crystal & symmetry & theory & result \\
\hline
LiCuAl7O14H5 & R3m, rhombohedral & r²SCAN & static k value 48 \\
RhTa5O14 & P2/c, monoclinic & HSE & computed E_g 2.9 eV \\